First-principles data

## Zr2N2O (I4/mmm)
PET-OMAD-S (machine-learned potential) results
shear modulus (Hill average): 38.38 GPa
Young's modulus (Hill average): 106.2 GPa
elastic constant C11: 193.5 GPa
elastic constant C12: 124.2 GPa
elastic constant C13: 123.4 GPa
elastic constant C33: 253.8 GPa

## ordered In0.5Ga0.5P0.25Sb0.75 (Cm)
SevenNet-l3i5 (machine-learned potential) results
shear modulus (Hill average): 19.44 GPa
Young's modulus (Hill average): 50.08 GPa
Poisson's ratio (Hill average): 0.288
Vickers hardness (empirical estimate): 2.935 GPa
longitudinal speed of sound in a polycrystal: 3.537 km/s
transverse speed of sound in a polycrystal: 1.930 km/s

## Hg2 Mg1 S1 Se2 (Cmc21)
PET-MAD-S 1.6 (machine-learned potential) results
shear modulus (Hill average): 14.11 GPa
Young's modulus (Hill average): 38.65 GPa
Poisson's ratio (Hill average): 0.369
longitudinal speed of sound in a polycrystal: 3.306 km/s
transverse speed of sound in a polycrystal: 1.504 km/s
elastic Debye temperature: 167.6 K

## Cl3 Li6 N1 (P-3m1)
MACE-MPA-0 (machine-learned potential) results
shear modulus (Hill average): 23.18 GPa
Young's modulus (Hill average): 56.59 GPa
elastic constant C11: 76.62 GPa
elastic constant C12: 21.06 GPa
elastic constant C13: 10.40 GPa
elastic constant C33: 68.50 GPa

## Al1 In2 P1 Sb2 (Cm)
GGA-PBEsol results
shear modulus (Hill average): 26.74 GPa
Young's modulus (Hill average): 68.75 GPa
Poisson's ratio (Hill average): 0.285
Vickers hardness (empirical estimate): 4.038 GPa
longitudinal speed of sound in a polycrystal: 4.216 km/s

## Hf1 Pd2 Pt1 (P4/mmm)
SevenNet-0 (machine-learned potential) results
shear modulus (Hill average): 57.06 GPa
Young's modulus (Hill average): 156.4 GPa
elastic constant C11: 279.7 GPa
elastic constant C12: 189.5 GPa
elastic constant C13: 158.9 GPa
elastic constant C33: 253.1 GPa

## ordered Sn0.5Ge0.125Si0.375 (Pmm2)
GGA-PBEsol results
shear modulus (Hill average): 31.42 GPa
Young's modulus (Hill average): 79.58 GPa
Poisson's ratio (Hill average): 0.267
Vickers hardness (empirical estimate): 4.744 GPa
longitudinal speed of sound in a polycrystal: 4.529 km/s
transverse speed of sound in a polycrystal: 2.555 km/s

## Ac1 Br1 S1 (P4/nmm)
PET-MAD-S 1.6 (machine-learned potential) results
shear modulus (Hill average): 16.78 GPa
Young's modulus (Hill average): 45.52 GPa
elastic constant C11: 76.21 GPa
elastic constant C12: 52.36 GPa
elastic constant C13: 31.04 GPa
elastic constant C33: 93.50 GPa